Task: estimate the RPBE//rev-vdW-DF2 result for CNH adsorbed on Si-terminated IrSi(011) (axes b < a < c) precovered with 15.3 Si per nm² (1.57 nm² cell) (remark: the same calculation in rev-vdW-DF2 missed its lab check on clean surfaces; the surface itself rearranges; an adsorbed state may be short-lived; the layer is metastable).
Answer: E$_{form}$ (ref. CH$_{4}$(g), NH$_{3}$(g), H$_{2}$(g)) 2.56 eV and change in adsorbate binding energy from the clean surface (positive = weakened, negative = strengthened) 0.30 eV

Task: estimate the HISS result for interstitial H near the interface of pseudomorphic Ge on Si(001) (5.8 Å into the Ge from interface 1, bonded to 2 Ge when charged +1 and to 1 Ge when charged -1, Fermi level set to the Ge valence-band maximum, relative to H$_{2}$ molecules) (remark: one site in one model; a charge may be bound only by the small cell; not checked against measurements).
Answer: ΔH$_{f}$ (q = 0) 2.13 eV

Q: What does RPBE//rev-vdW-DF2 give for Ru(cyclo[CCHCHCHCH])Cp adsorbed on Al/Ru-terminated RuAl(110) (remark: the same calculation in rev-vdW-DF2 missed its lab check; an adsorbate's ring lies on the surface, and has nearly left its metal)?
A: The formation energy, ΔE$_{form}$, using solid Ru, CH$_{4}$ gas and H$_{2}$ gas as references is 12.70 eV.

Task: estimate the rev-vdW-DF2 result for Ni(CH2CHCH2)Cp adsorbed on Al-terminated NiAl(100) (remark: this method missed its lab check).
Answer: formation energy w.r.t. Ni(CH2CHCH2)(C5H5)(g) -3.69 eV and formation energy, ΔE$_{form}$, using solid Ni, CH$_{4}$ gas and H$_{2}$ gas as references 6.12 eV

Task: estimate the r2SCAN+rVV10//rev-vdW-DF2 result for SiF3 adsorbed on Ru/Si-terminated CsCl-type RuSi(110) precovered with 3.1 Cl per nm² (0.97 nm² cell) (remark: the same calculation in rev-vdW-DF2 missed its lab check on clean surfaces).
Answer: E$_{form}$ (ref. HF(g), SiH$_{4}$(g), H$_{2}$(g)) -5.29 eV and change in adsorbate binding energy from the clean surface (positive = weakened, negative = strengthened) -0.10 eV

Task: estimate the DFT (r2SCAN) result for O interstitial near the amorphous HfO$_{2}$/amorphous InGaZnO$_{4}$ interface (3.2 Å into the amorphous HfO2 from interface 2, bonded to 1 Hf + 1 O at charge +2, bonded to 1 Ga + 2 In + 1 Zn at charge -2, Fermi level at the VBM of amorphous InGaZnO4, against O2 molecules) (remark: one site in one model; the defect moves or rebonds away from this site; not checked against measurements).
Answer: ΔH$_{f}$ (q = 0) 0.56 eV

Task: estimate the DFT (r2SCAN) result for H interstitial near the amorphous La$_{2}$O$_{3}$/amorphous HfO$_{2}$ interface (on the a-HfO$_{2}$ side, 5.2 Å from interface 1, bonds: 1 O at charge +1, 3 Hf at charge -1, Fermi level at the valence band maximum of a-La$_{2}$O$_{3}$, chemical potential from H$_{2}$ molecules) (remark: one site in one model; the H stays a proton, with its electrons on the stack's own atoms; not checked against measurements).
Answer: ΔH$_{f}$ (q = 0) 2.49 eV

Task: estimate the r2SCAN+rVV10//rev-vdW-DF2 result for an atomic H adsorbate on the Si termination of Mo$_{3}$Si(110) after preadsorption of Cl to an areal density of 8.9 atoms/nm² (A = 1.35 nm²) (remark: the same calculation in rev-vdW-DF2 missed its lab check on clean surfaces).
Answer: ΔE$_{f}$ (vs. H$_{2}$(g)) -0.38 eV and change in adsorbate binding energy from the clean surface (positive = weakened, negative = strengthened) -0.24 eV

Task: estimate the RPBE//rev-vdW-DF2 result for atomic H adsorbed on Ru(10-15) precovered with 2.4 acac per nm² (1.69 nm² cell, acac: acetylacetonate) (remark: the same calculation in rev-vdW-DF2 missed its lab check on clean surfaces).
Answer: ΔE$_{f}$ (vs. H$_{2}$(g)) -0.41 eV

Task: estimate the DFT (r2SCAN) result for O interstitial near the amorphous ZrO$_{2}$/amorphous Al$_{2}$O$_{3}$ interface (interface 2, 2.6 Å into a-Al$_{2}$O$_{3}$, charge +2: bonded to 2 Al + 1 O, charge -2: bonded to 3 Al, E$_{F}$ at VBM of a-ZrO$_{2}$, against gas-phase O$_{2}$ molecules) (remark: one site in one model; the defect moves or rebonds away from this site; its depth differs with its charge; not checked against measurements).
Answer: ΔH$_{f}$ (q = -1) 2.23 eV

Task: estimate the RPBE//rev-vdW-DF2 result for Rh(cyclo[C(CHCH3)CHCHCHCH]) adsorbed on Rh(100) (remark: the same calculation in rev-vdW-DF2 missed its lab check; an adsorbate's ring lies on the surface, and has nearly left its metal).
Answer: formation energy, ΔE$_{form}$, using solid Rh, CH$_{4}$ gas and H$_{2}$ gas as references 7.74 eV

Task: estimate the DFT (r2SCAN) result for an O vacancy in amorphous In-Ge oxide (In:Ge = 5:1) (mean over sites, Fermi level at the conduction band minimum, against ½O2) (remark: a learned potential made the glass; not checked against measurements).
Answer: charged-state formation energy (q = +2) 2.16 eV